Sn4PN7 [R3] | r²SCAN | hole mass (harmonic mean over directions): 0.502 m_e | energy of mixing from SnN2 and SnP2 in the Pa-3 structure: 127.3 meV/atom
NaAgS [Cmme] | r²SCAN | hole mass (harmonic mean over directions): 0.788 m_e
Cs2Ni2CoS4 [Fmmm] | r2SCAN+rVV10 | hole mass (harmonic mean over directions): 3.882 m_e | largest spin moment on one atom: 1.071 μB
ordered Mg0.2Cd0.8S [I-4m2] | r²SCAN | hole mass (harmonic mean over directions): 0.464 m_e | shear modulus (Hill average): 17.81 GPa | Young's modulus (Hill average): 48.72 GPa | elastic constant C11: 91.49 GPa | elastic constant C12: 37.95 GPa
ZnSiSe3 [R-3] | PBEsol+D3 | hole mass (harmonic mean over directions): 0.385 m_e
Mg4GeSe4S [Cm] | HSE06 | hole mass (harmonic mean over directions): 0.201 m_e | highest zone-centre vibration of the computed cell: 249.4 cm⁻¹ | energy of mixing from Mg4GeS5 and Mg4GeSe5 in the I4 structure: 6.233 meV/atom
RbScC2S4O2 [P-1] | mBEEF (remark: doubtful) | hole mass (harmonic mean over directions): 1.206 m_e
ScGa2AlN4 [P-4m2] | PBEsol | hole mass (harmonic mean over directions): 0.891 m_e | shear modulus (Hill average): 70.18 GPa | Young's modulus (Hill average): 186.1 GPa | elastic constant C11: 330.0 GPa | elastic constant C12: 60.33 GPa
CaBeF4 [I41/a] | HSE06 (remark: doubtful) | hole mass (harmonic mean over directions): 5.520 m_e
SnBiO2I [I4mm] | LDA (VWN) | hole mass (harmonic mean over directions): 1.288 m_e
InGaAl4P2As4 [Cm] | r²SCAN | hole mass (harmonic mean over directions): 0.258 m_e
Cs3YNb2O8 [P-3m1] | PBEsol (remark: doubtful) | hole mass (harmonic mean over directions): 3.259 m_e
Mg3TeS2 [Cmc21] | r²SCAN (remark: doubtful) | hole mass (harmonic mean over directions): 3.301 m_e
RbKZn2P2 [P-3m1] | optB86b-vdW | hole mass (harmonic mean over directions): 0.179 m_e
Sr2CdAsSb [Cmc21] | PBEsol | hole mass (harmonic mean over directions): 0.254 m_e | shear modulus (Hill average): 23.61 GPa | Young's modulus (Hill average): 59.23 GPa | Poisson's ratio (Hill average): 0.255 | longitudinal speed of sound in a polycrystal: 3.674 km/s
Mg2AgGaSe4 [I-42m] | mBJ | hole mass (harmonic mean over directions): 2.232 m_e
ordered Rb2S0.5Se0.5 [P4/mmm] | r²SCAN (remark: doubtful) | hole mass (harmonic mean over directions): 2.909 m_e
RbNaSn2Cl6 [R3] | r²SCAN | hole mass (harmonic mean over directions): 1.174 m_e
Hf2Pt2GeSn [R3m] | r²SCAN | hole mass (harmonic mean over directions): 0.348 m_e
SbTaO4 [Cmc21] | r²SCAN | hole mass (harmonic mean over directions): 2.351 m_e
Na2SCl4IBr [I4] | r²SCAN (remark: doubtful) | hole mass (harmonic mean over directions): 0.687 m_e
Li2BeSnTe4 [I-4] | PBEsol+SOC | hole mass (harmonic mean over directions): 0.309 m_e
TlCu2NbS4 [Ama2] | PBEsol | hole mass (harmonic mean over directions): 1.050 m_e | highest zone-centre vibration of the computed cell: 440.7 cm⁻¹
NaAgGe2H6 [Pm] | TASK | hole mass (harmonic mean over directions): 1.122 m_e